Computed values

Task: estimate the AM05 result for monoclinic SnBa$_{2}$Te$_{3}$ (space group C2/c) (+0.75% biaxial strain in the (001) plane).
Answer: effective mass of electrons 0.31 mₑ